| crystal | symmetry | system | method | result |
|---|---|---|---|---|
| GaHf2N(10-11) surface | R-3m, #166 | terminated by a half-occupied layer of Ga, with Hf beneath | DFT-r2SCAN | surface formation energy 1.96 J m⁻² |
| PdS0.5Se1.5 | Pbca, #61 | statistically disordered mixed crystal | DFT-HSE06 | lowest direct bandgap E_g^dir at the computed k-points 1.38 eV; calculated bowing constant of the band gap -0.38 eV |